Simulation summary

Within RPBE at r2SCAN's lattice, B on Ga's site next to interstitial N in wurtzite GaN [P63mc] (charge +3, Cs symmetry) is found to have an average distance between the defect N atom and 2 neighboring N atoms of 1.330 Å and an average B–N bond length over 3 bonds to the defect B of 1.462 Å.